First-principles data

According to r²SCAN, an O atom (bonded to 2 In and 2 Zn; to 2 In and 1 Zn without the defect; 3.17 Å from the defect) at interstitial H (charge +1; as a hydroxyl; nearest metals In at 2.6 Å, Zn at 2.7 Å, Zn at 2.7 Å, Zn at 2.7 Å and Ga at 3.3 Å) in amorphous InGaZnO4 of low density (5.24 g/cm³) (remark: not checked against measurements; a learned potential made the glass; without the cell's charged background, about 0.2 eV higher per unit of positive charge; with the core hole its sign may differ) has an O 1s binding energy shift in the initial-state approximation, relative to the O mean in the pristine film of -0.15 eV and a defect-induced initial-state shift in the O 1s binding energy of the same atom of 0.19 eV. According to r²SCAN+rVV10, RuO4 adsorbed on a full inhibitor layer of octylphosphonic acid (bound by OctPO3H2 + OH* → PC8H18O3* + H2O; 0.7 per nm²) on SiOCH model surface of methylated a-SiO2 (2.8 Si-CH3/nm², 1.4 OH/nm²) (surface cell area 1.45 nm²) (remark: one patch of a glass that a learned potential made; the slab may have a lower form) has a nearest-neighbor distance from the molecule's O to surface Si of 3.18 Å, an elevation of the precursor's Ru above the highest non-hydrogen atom of the undisturbed layer of -2.2 Å and a net Bader charge on the adsorbed molecule of -0.05 e.